At the DFT-r2SCAN level, the (100) surface of Au4GaSnSb2 (space group I4/mmm) (14.0 Å film) shows an electron work function of 4.6 eV. At the DFT-HSE06 level, tetragonal AuBr4Cl2Cs2Cu (100) (space group I4/mmm, #139) (3.7 Å slab) shows an electron affinity of 4.7 eV. According to DFT-r2SCAN, a neutral Sc-site vacancy (V_Sc) (13-fold site) in hexagonal Sc8Te (space group P-62m, #189) (cell size N_atoms = 27) has a mean outward relaxation of the nearest neighbours around the defect of -0.003 angstrom and a maximum displacement of a host atom from its unrelaxed position of 0.197 angstrom. At the MS1 level, a Hg-for-Zn substitution (Hg_Zn) in trigonal AgBa3Sr3Zn2 (space group P31m, #157) (1 out of 6) shows a substitution energy E_sub of -1.1 eV. According to MS1, orthorhombic Mn2PdPt (110) (space group Pmmm, #47) (8.9 Å slab) (remark: not the ground state; doubtful: it includes the strain energy of another functional's geometry) has an E_surf of 1.5 J m⁻². According to r2SCAN+rVV10, trigonal ordered GaP0.5Sb0.5 (space group P3m1, #156) has a ΔHf of -0.3 eV atom⁻¹. At the DFT-PBEsol level, rhombohedral AgBr3 (11-20) (space group R-3m, #166) (4.2 Å slab) shows an E_surf of 0.1 J m⁻². According to r2SCAN+rVV10, tetragonal Bi2InY (110) (space group P4/mmm, #123) (11.8 Å slab) (remark: doubtful: it includes the strain energy of another functional's geometry) has an E_surf of 0.6 J m⁻². According to vdW-DF-cx, tetragonal Pt5Zn (space group P4/mmm, #123) (remark: doubtful: it includes the strain energy of another functional's geometry) has a ΔHf of -0.2 eV atom⁻¹. According to PET-OMat-S (machine-learned potential), orthorhombic Ag2S4SnZn (space group Pmc2_1, #26) has a Hill-averaged shear modulus GH of 15.96 GPa, a VRH-averaged elastic modulus E of 43.21 GPa, a maximum zone-centre phonon frequency ω_max of the modelled cell of 333.4 cm^-1, a VRH Poisson's ratio of 0.354, a longitudinal sound speed in the polycrystalline material of 3.910 km/s and a polycrystalline transverse sound velocity of 1.858 km/s. At the DFT-r2SCAN level, Re substituting for Cu in CuBS2 (space group I-42d) (10% Re) (remark: doubtful: differences from other cells or methods may come from unequal k-meshes, smearings or other settings) shows a maximum site-projected spin moment of 0.882 μB. At the vdW-DF3-opt1 level, orthorhombic CoSn4 (010) (space group Ccce, #68) (23.0 Å slab) (remark: doubtful) shows a DOS near EF (about ±0.2 eV) of 0.389 states/eV per atom. At the HSE06+D3 level, a free-standing 2D crystal of monoclinic Hf2S4Se2Ti (space group C2/m, #12) (2-layer-thick film) shows a mean nearest-neighbour (NN) spacing of 2.501 angstrom, a thickness d from the bottommost to the topmost atom of 9.274 angstrom and a mean interlayer spacing ⟨d⟩ of 6.158 angstrom. According to DFT-r2SCAN, Sn substituting for In (next to 3 P and 1 Sb) in In3GaP2Sb2 (space group P3m1) (8.33% Sn) has a lattice parameter along the a axis of 4.345 angstrom, a c of 14.18 angstrom, a mean distance between the dopant and its 4 nearest neighbours of 2.713 angstrom and a relative change in volume per atom of 0.716 %. At the DFT-r2SCAN level, Cu substituting for Mg in MgZrRuRh (space group P4mm) (1 in 8) shows a substitution energy E_sub of 1.3 eV. According to DFT-HSE06, neutral Li in an interstitial position (Li_i) in tetragonal As4BeCdGe2 (space group I-4, #82) (cell size N_atoms = 32) has a calculated widest DOS gap near the Fermi level EF of 0.749 eV and a calculated energy gap between occupied and unoccupied states of 0.000 eV. According to HSE12s, the (100) surface of In3Al2Sb5 (space group I-4m2) (9.0 Å film) (remark: doubtful: it includes the strain energy of another functional's geometry) has an E_surf of 0.5 J m⁻². According to HISS, monoclinic CdHg7S4Se4 (space group Pm, #6) has a calculated widest DOS gap near the Fermi level EF of 0.572 eV and a calculated energy gap between occupied and unoccupied states of 0.572 eV. According to optB88-vdW, the (11-20) surface of CsMnInCl6 (space group P312) (13.1 Å film) has an IP of 6.0 eV. At the DFT-HSE06 level, a Pb-for-Mg substitution (Pb_Mg) in monoclinic C3Mg2 (space group C2/m, #12) (6.25% Pb doping) shows a lattice parameter along the a axis of 4.871 angstrom, a lattice parameter b of 4.724 angstrom, a c of 5.128 angstrom, a mean distance between the dopant and its 6 nearest neighbours of 2.588 angstrom and a relative change in volume per atom of 4.587 %. According to DFT (LDA), a neutral Pt self-interstitial (Pt_i) in cubic GeIrPt (space group F-43m, #216) (cell size N_atoms = 24) has a DOS near EF (about ±0.4 eV) of 0.337 states/eV per atom. At the DFT-r2SCAN level, a neutral S-site vacancy (V_S) (next to 2 Ag and 2 Ti) in rhombohedral Ag3S8Ti3 (space group R-3m, #166) (cell size N_atoms = 28) shows a DOS near EF (about ±0.4 eV) of 0.375 states/eV per atom. According to r2SCAN+D3(BJ), monoclinic ordered Hf0.75Zr0.25S2 (space group Cm, #8) has a V/N of 23 Å³/atom. At the DFT-r2SCAN level, a Ru-for-In substitution (Ru_In) (11-fold site) in trigonal In3Ni2 (space group P-3m1, #164) (1 out of 18) shows a DOS near EF (about ±0.4 eV) of 0.468 states/eV per atom.